diffusion of the interstitial C along the coincidence interface of B20 CoSi(001) with Ti-terminated TiN(111), surface cell ratio 6:15, misorientation 0°, ε1 = 1.5% and ε2 = -2.4% in TiN by PBEsol (remark: the same calculation in r2SCAN missed its lab check; an idealized interface; not relaxed in its magnetic state; the interface was relaxed in a higher electronic state) → Em along [100] 1.79 eV, Em along [010] 1.79 eV, minimum migration barrier over directions, relative to the bulk value 1.32 eV, migration barrier in the easiest direction minus the bulk's, plus the segregation energy -2.71 eV